Calculated properties

When the (110) surface of HfNi2Ga (Fm-3m) (4.2 Å film) is calculated with r2SCAN, the vacuum work function is 4.02 eV.
When a (10-10)-oriented surface of Sc8Te (P-62m, #189) (21.7 Å slab) is calculated with r2SCAN+SOC, the vacuum work function is 3.38 eV.